DFT results

Crystal  Space group  Functional  Theoretical band gap [eV]
tetragonal InAuNi2  I-4m2  DFT (LDA)  0.00
monoclinic ZnBa2NAs  P2_1/m  r2SCAN+D3(BJ)-ATM+SOC  0.93